crystal	case	theory	remark	result
bare Ge(100), with buckled dimers (p(2×2))	C atom (bonded to 2 H and C, and to Ge of the surface; one of 2 alike) of intact adsorbed C2H4, coverage 0.78 per nm²	PBEsol ΔSCF on r2SCAN+rVV10 geometries	-	core-level C 1s binding energy (from the vacuum level of the adsorbate-free surface, calibrated to one measured line) 288.62 eV
β-Si3N4	nearest-neighbor Mg_{Si}–Mg_{Si} pair, charge state -2	DFT (r2SCAN)	-	Bader charge of Si (one atom 3.2 Å from the defect's centre) 3.04 e; Bader charge of Si (mean over 3 atoms 3.3 Å from the defect's centre) 3.07 e; Bader charge of Si (one atom 3.7 Å from the defect's centre) 3.09 e; Bader charge of Si (one atom 4.4 Å from the defect's centre) 3.08 e
(101) surface of α-cristobalite SiO2 with 4.9 Q³ silanols/nm²	band of the O-H stretch of OH bonded to Si (one mode per cell) at the reacting site after the step In-O-H* + HfCl4 → In-O-HfCl3* + HCl (earlier: InMe3 binds at O-H and loses Me as CH4, then H2O replaces the grafted group's Me with OH, releasing CH4 (twice)), 1.6 nm² surface cell	DFT (PBEsol)	not checked against measurements; another conformer than in r2SCAN+rVV10; the product may have lower forms	infrared intensity (per cell, field normal to the surface) 4.9 km/mol
Mo(100) with one top-layer Mo atom replaced by Ir	-	rev-vdW-DF2	this method missed its lab check on pure metals	substitution energy (Ir taken from solid Ir, Mo returned to solid Mo) -1.04 eV; segregation energy (from the like site 4.6 Å deep, negative if this site is favored) -1.10 eV